With PBEsol, we obtain for the band of the Si-O stretch of OH bonded to Si (mixed with the bend of OH bonded to Si; motion of the slab's own bonds; the higher in wavenumber of 2 such; 2 modes per cell) at the reacting site after the step O-H* + Si(nPr)(OMe)3 → O-Si(OMe)3* + C3H8 on amorphous SiO2 with 4.1 OH per nm² (1.5 nm² cell) (remark: such values missed their lab check in r2SCAN+rVV10; one small patch, and a learned potential made the glass; the product may have lower forms) a harmonic band position averaged over modes with intensities as weights of 994 cm⁻¹.